rhombohedral In4NP2As [R3m, no. 160] by GFN1-xTB (tight binding) (remark: without LO-TO splitting) -> highest Γ-point phonon frequency 403 cm⁻¹